First-principles data

When a surface Mg atom (bonded to 3 F and 2 O, and to O of the adsorbate; 0.6 Å below the adsorbate-free surface's top heavy atom; one of 3 alike) beside adsorbed atomic O on fluorinated MgO(111), with 13.1 bridging F per nm² (coverage 1.09 per nm²) is calculated with r²SCAN ΔSCF on r²SCAN+rVV10 geometries (remark: its lab check passed, but had no case like this; its calibration, in a metal, may not carry over; a bond of the surface opens), the Mg 2p3/2 binding energy (referenced to the vacuum level of the adsorbate-free surface, calibrated to one measured line) is 56.95 eV.